the reaction Ti(C6H6)2(g) + 2 SiH3CH3(g) → TiSi2(s) + C6H6(g) + 4 C2H2(g) + 5 H2(g) was studied in CCSD(T) with measured sublimation enthalpies and rev-vdW-DF2's formation energy of the solid, where its ΔH(298 K) of reaction equals 7.77 eV. A lithium substitutional on zinc (Li_Zn) in inverse spinel dizinc stannate (space group #91) (on the 4a site with 6 O neighbours at a mean 2.12 Å, in the growth that favours it most, with chemical potentials relative to the elements of -2.93 eV for Li and -2.18 eV for Zn) was studied in r2SCAN with HSE06 band edges (remark: not checked against measurements), where its formation energy in the +1 charge state with the Fermi level at the valence band maximum equals 1.61 eV, its formation energy in the -1 charge state with the Fermi level at the valence band maximum equals 2.69 eV and its formation energy for EF in the middle of the band gap equals 1.05 eV. the gas-phase oxygen transfer Ru(cymene) + N2O → RuO(cymene) + N2 (cymene: p-cymene) was studied in PBE0-D3(BJ)//ωB97X-D3(BJ) (ωB97X-V for some structures) (remark: the same calculation in ωB97M-V missed its lab check on transition metals' reaction enthalpies), where its reaction enthalpy ΔHr (298 K) equals -307.1 kJ mol⁻¹. the acid ionization of [Ga(C₃H₄N₂)₂(H₂O)₄]³⁺ in water to H⁺ and the conjugate base [Ga(C₃H₄N₂)₂(OH)(H₂O)₃]²⁺ (ligand, in any protonation state: imidazole) was studied in r2SCAN-D4/SMD//B3LYP-D4 with 12 explicit outer waters (remark: the same calculation in ωB97M-V/SMD missed its lab check; the method's mean absolute error on like measurements is 2.6 log units), where its acid ionization constant (pK_a) at 25 °C equals 1.3. Within HSE06 ΔSCF on r2SCAN+rVV10 geometries, a C atom (in C5HF6O2, which has no bond to the surface; bonded to 3 F and C; one of 2 alike) of reacted hexafluoroacetylacetone (enol) (split into C5HF6O2 (with no bond to the surface) and H (on O)) on GaN(0001) with H₂O adsorbed on a quarter of the first-layer Ga atoms and OH on all the others (coverage 0.95 per nm²) (remark: its lab check passed, but had no case like this; the slab has an unscreened polarization field; the surface is metastable, as it has a lower form; the slab's own field lowers the top's lines by roughly 0.2 eV against the substrate's; other products may be lower) is found to have a C 1s core-level binding energy (CLBE, from the surface's pre-adsorption vacuum level, aligned to one measured peak) of 297.32 eV. Within PBEsol ΔSCF on r2SCAN+rVV10 geometries, a surface Ti atom (bonded to 5 N, and to F and W of the adsorbate; 0.1 Å above the adsorbate-free surface's top heavy atom; one of 2 alike) beside the adsorbed product of the step WF5* → WF4* + F* (earlier: WF6 dissociates at its bond to F) on clean (100)-oriented TiN surface (coverage 0.86 per nm²) (remark: its lab check passed, but had no case like this; the product may have lower forms) is found to have a XPS chemical shift of Ti 2p3/2 from the substrate component of 0.00 eV. Within r2SCAN-D4/SMD//B3LYP-D4, aqueous-phase rupture of the Ge–O linkage in Ge(OH)₃-OSiH₃, a cluster mimicking the oxide on SiGe, by the OH⁻ anion (4 further explicit waters, etchant at 1 mol/L, associative path) (remark: this method missed its lab check; the change with temperature is unreliable) is found to have a log10 of the Eyring rate constant per bond (s⁻¹) at 80 °C and 1 M etchant of 9.2. wurtzite AlN with In on 12.5% of the cation sites and Y on 12.5% of the cation sites (stress-free, one quasi-random Al36In6Y6N48 cell, uniform polarization reversal through the layered hexagonal structure) was studied in GGA-PBEsol (remark: not checked against measurements), where its polarization switching barrier equals 215.7 meV per formula unit, its ΔE between final and initial polarization states, E_final − E_initial, with dopants kept on their original sites equals 0.5 meV per formula unit and its half of the polarisation reversal 2P_s along the c-axis equals 120.4 μC/cm². transition state 1 of the aqueous Si(NH₂)₂(OH)-NHSiH₃ + HF reaction (Si-N cleavage, silicon nitride cluster model) (1 further explicit water, etchant at 1 mol/L, associative path; at this point: Si-F forms) was studied in ωB97M-V/SMD//B3LYP-D4, where its bond order (Wiberg) of the Si–N linkage to the departing fragment equals 0.83, its intrinsic atomic orbital partial charge on the central silicon atom equals 1.82 e, its intrinsic atomic orbital (IAO) charge of the departing nitrogen equals -1.18 e and its Si-F Wiberg bond order (forming bond) equals 0.17. Within HSE06-D3(BJ)//r2SCAN+rVV10, the ligand transfer O* + PF5 → O-PF4* + F*, which hands F to a top Mo atom (originally bonded to 6 O) on bare α-MoO3(010) (1.29 nm² cell) (remark: not checked against measurements; the ligand ends on another atom; the slab may be too thin) is found to have a reaction energy referenced to the separated reactants of 0.70 eV. Within LAK ΔSCF on r2SCAN geometries, an added N atom (bonded to 1 Si at 1.69 Å and 1 Ta at 1.78 Å with an angle of 129°; 2.0 Å into the amorphous SiO2 from the electrode's outer plane) at interstitial N (2.0 Å into the amorphous SiO2 from the electrode's outer plane) in a stack of amorphous SiO2 between TaN(001) electrodes with 4.0 more O per nm² (remark: atoms' shifts narrowly missed their lab check; one small model of the interface; atoms move off their sites) is found to have a N 1s XPS peak position in binding energy (EF = 0, calibrated to one measured peak) of 395.93 eV and a N 1s XPS chemical shift from the mean line of the electrode interior in the defect-free stack of -2.07 eV. Within r2SCAN molecular dynamics, one impact of a neutral 50 eV Ar atom on single layer of MoS₂ (incident at 75° from the normal, on a line that passes 1.74 Å from S at the top and 1.81 Å from S at the top, slab at 0 K) (remark: not checked against measurements; one trajectory, not a mean) is found to have a no. of slab bonds still broken at the end of 0.00. the loss of one H atom from adsorbed CH₃CH₂I to the Ru(0001) surface, leaving CH₃CHI* and H*, at an oxygen precoverage of 9.8 atoms per nm² (1.02 nm² cell) was studied in harmonic transition-state theory on rev-vdW-DF2 (remark: this method missed its lab check on clean surfaces' barriers; the layer rearranges into a higher form than its reference, and a lower one may exist), where its log10(k1/s⁻¹), forward step, T = 200 °C equals -0.7, its log10(k1/s⁻¹), forward step, T = 300 °C equals 1.5, its log10(k1/s⁻¹), forward step, T = 400 °C equals 3.1 and its lg(k_rev/s⁻¹) at 300 °C, site-normalised, unit coverages equals 6.2. An O atom (bonded to 3 In and 1 Ga; 3.61 Å from the defect) at interstitial H (charge +1; as a hydroxyl; nearest metals Ga at 2.4 Å, In at 2.6 Å, Ga at 2.7 Å, Ga at 3.1 Å and Ga at 3.2 Å) in non-crystalline In–Ga–Zn oxide with [In]:[Ga]:[Zn] = 3:2:1 was studied in r²SCAN (remark: such values missed their lab check; a learned potential made the glass; includes a lasting rearrangement of the glass), where its ¹⁷O QCC (C_Q) equals -2.25 MHz and its quadrupolar asymmetry equals 0.14. Within r2SCAN + harmonic transition-state theory, F migration by the interstitial mechanism in CoSi2 (space group Fm-3m) (remark: not checked against measurements; reaching this path from the most stable site may cost more) is found to have a log10 diffusivity (m²/s, T = 100 °C) of -29.6, a log10 diffusivity (m²/s, T = 400 °C) of -19.7, a log10 diffusivity (m²/s, T = 800 °C) of -15.2, an effective activation energy of diffusivity, −kB d(ln D)/d(1/T), at 400 °C of 1.63 eV and a base-10 logarithm of the Arrhenius prefactor for diffusion in m²/s at 400 °C of -7.5. Within r²SCAN, an excess fluorine atom in a-Ta₅₀Si₂₀N₃₀ (in one cell, at the most stable site, with nearby atoms Ta 2.07, Si 2.48, Ta 2.63 Å away, without zero-point energy) (remark: not checked against measurements; the glass itself settled at a site, which makes this unsure; a learned potential made the glass) is found to have a solution energy per atom at the energetically most favourable site, relative to F₂(g) of -3.79 eV. Within r2SCAN on HSE06 geometries, an osmium substitutional on hafnium (Os_Hf) in monoclinic hafnium(IV) oxide (space group #14) (charge -3, spin 1/2, about C1 symmetry, nucleus: O with 1 Os at 2.08 Å and 3 Hf at 2.10 to 2.22 Å, 2.08 Å from the atom with the most spin) (remark: this charge is never the stable one; in a test radical the isotropic part was over 25% off the all-electron value) is found to have a ¹⁷O A_iso of 0.47 MHz and an anisotropic part b of the ¹⁷O hyperfine interaction (A∥ = a_iso + 2b) of -2.64 MHz. Within ωB97M-V/SMD//B3LYP-D4, the reaction of the F⁻ anion with In(OH)F(H₂O)–NHIn(OH)₂(H₂O) (model compound for InN) that cleaves the In–N linkage in water (3 further explicit waters, etchant at 1 mol/L, a path on which the metal first binds the new group) (remark: this method missed its lab check; the metal has fewer neighbors than in many solids, so may react far more easily than its film; the metal may hold too few waters; ωB97M-V's barriers on metals are below measured ones; forms with a further bridge, which can be much lower, were left out) is found to have a log10 of the Eyring rate constant per bond (s⁻¹) at 25 °C and 1 M etchant of 0.6. Within RPA on r2SCAN's orbitals, an added Ag atom in a-Al₃O₃N (charge +1, mean over cells) (remark: not checked against measurements; a learned potential made the glass; a lower path may be missing; from 1 of 2 cells) is found to have a change from r2SCAN in the barrier to migrate 10 Å from the lowest site of 0.05 eV. the gas-phase dissociation MgCpPh → MgCp + Ph was studied in B2GP-PLYP-D3(BJ)//ωB97X-D3(BJ) (remark: not checked against measurements), where its bond dissociation energy at 0 K equals 3.21 eV. The hafnium-titanium pair (Hf_Al–Ti_Al) in AlN (aluminium nitride) (charge 0, spin 1, about C1 symmetry, nucleus: Ti with 4 N at 1.99 to 2.11 Å, part of the defect and with the most spin) was studied in r2SCAN on HSE06 geometries (remark: transition-metal guests' couplings missed their lab check; the orbital term is left out, and may be large; in a test radical the isotropic part was over 25% off the all-electron value), where its axial component of the ⁴⁷Ti hyperfine tensor, (A∥ − a_iso)/2 equals -6.83 MHz. The reaction N-H* + Sn(NMe2)4 → N-Sn(NMe2)3* + HNMe2 (first ligand exchange) on NH₂-functionalized Si(100)-(2×1) with one NH₂/H pair on each dimer, identically oriented throughout the row (1.18 nm² cell) was studied in rev-vdW-DF2//r2SCAN+rVV10 (remark: r2SCAN+rVV10 missed its lab check on barriers), where its Ea (from the adsorbed state) equals 0.46 eV, its energy of the transition state with respect to the infinitely separated reactants equals -0.37 eV, its reverse energy barrier from the product state before desorption equals 0.40 eV and its overall energy barrier including desorption (largest rise from any state to a subsequent one) equals 0.46 eV. Within DD-r2SCAN, Ag on C's site in C (space group Fd-3m) (net spin 3 μB at charge 0 and 2 μB at charge -1) (remark: the spin is unsure; such values missed their lab check) is found to have a spectral width of the emission at T = 0 K (e⁻ capture, initial q = 0) of 0.15 eV and a spectral width of the emission at T = 0 K (h⁺ capture, initial q = -1) of 0.18 eV. Within HISS, an As monovacancy near the interface of Al₂O₃-capped, Ga-terminated GaAs(001) (1.7 Å into the GaAs from interface 1, the upper cation-terminated (001) face of GaAs against Al2O3, at a site bonded to 4 Ga) (remark: one site in one model; a metastable level in HSE06; the defect moves or rebonds away from this site; includes a wider rearrangement of the stack; not converged with the cell's size; the same calculation in HSE06 missed its lab check) is found to have a thermodynamic charge transition level ε(0/-1) referenced to the GaAs valence band maximum of 1.13 eV. Within HISS, interstitial H in MgO (space group Fm-3m) (net spin 0 μB at charge +1 and 1 μB at charge 0) (remark: one charge is never the lowest (negative U); such values missed their lab check) is found to have an E(q = +1, Req of q = 0) − E(q = +1, Req of q = +1) of 4.41 eV. The band of the antisymmetric N-H stretch of weakly hydrogen-bonded NH2 bonded to Hf and Si (one mode per cell) at the reacting site after the step N-H* + HfBr4 → N-HfBr3* + HBr on NH₂/NH-terminated β-Si₃N₄(0001) (6.0 NH₂ nm⁻², 6.0 NH nm⁻²) (1.5 nm² cell) was studied in GGA-PBEsol (remark: not checked against measurements; the product may have lower forms; rough, from few k-points), where its IR intensity per cell summed over both in-plane directions equals 140 km/mol. Within r²SCAN, off-center C_W in WSi₂ (tungsten silicide) (space group #139) (remark: not checked against measurements; may not be converged with the cell's size) is found to have a formation energy above that of the most favorable C site, at the W-rich extreme where the formation energy of a native defect falls to zero of 6.11 eV, a formation energy above that of the most favorable C site, at the Si-rich extreme where the formation energy of a native defect falls to zero of 0.00 eV and a relative formation energy of C (most stable site = 0) at chemical potentials midway between the two limits of 1.98 eV. Within LDA, 1L TiOI₂ (NbOI₂-type) with a neutral 180° domain wall (started between two chains, two walls per 2 cells) (remark: not checked against measurements; the wall may be at a saddle, and functionals differ widely) is found to have a maximum polar displacement within a domain as a fraction of the single-domain value of 0.97. The zirconium-vacancy pair (Zr_In–V_In) in bixbyite diindium trioxide (space group #206) (charge -1, spin 1/2, on the In site with 6 O at a mean 2.18 Å and the In site with 6 O at a mean 2.19 Å, about C1 symmetry, nucleus: In with 6 O at 2.10 to 2.27 Å, 2.22 Å from the atom with the most spin) was studied in r2SCAN on HSE06 geometries (remark: this charge is never the stable one; the isotropic part lacks core polarization), where its A_iso(¹¹⁵In) equals -79.2 MHz and its axial hyperfine parameter b for indium-115 (with A∥ = a + 2b) equals -2.75 MHz. The band of the symmetric Mo-C stretch of CH3 bonded to three Mo (one mode per cell) at the reacting site after the step AlMe2(OiPr) → AlMe(OiPr)* + Me* on pristine Mo(110) slab (1.1 nm² cell) was studied in rev-vdW-DF2 (remark: the product may have lower forms), where its mean bond length ⟨r⟩ of the stretching bonds equals 2.348 Å. polar orthorhombic (Pca21) HfO2 with Lu on 6.25% of the cation sites and compensating vacancies on 1.56% of the O sites ((001) film at 0% biaxial strain, one quasi-random Hf30Lu2O63 cell, lowest unconstrained path found for polarization reversal in 32 formula units) was studied in r2SCAN+rVV10, where its volume per cation site (TS) equals 33.47 Å3 and its calculated E_gap (at the transition state) equals 4.12 eV. Within LAK on r2SCAN geometries, an O atom (bonded to 3 In and 1 Zn; 3.56 Å from the defect) at interstitial H (charge -1; as H on metal; nearest metals In at 2.0 Å, In at 2.0 Å, Zn at 2.6 Å, Zn at 3.0 Å and Ga at 3.2 Å) in non-crystalline In–Ga–Zn oxide with [In]:[Ga]:[Zn] = 5:1:3 (remark: such values missed their lab check; a learned potential made the glass; usually not the lowest form at this charge) is found to have a ¹⁷O QCC (C_Q) of 2.10 MHz.